crystal & system & theory & remark & magnitude of the in-plane cation–anion polar displacement at the film center [angstrom] & size of the out-of-plane polar shift between the cation and anion sublattices in the middle of the film [angstrom] \\
\hline
free-standing Hf$_{0.5}$Zr$_{0.5}$O$_2$ slab (parent phase: monoclinic P21/c, orientation: (010), cation layers: 6) & Hf and Zr in alternate planes, with 1 × (O added as a peroxide) on each face per 27 Å² cell & r²SCAN+rVV10 & not checked against measurements & 0.050 & 0.006 \\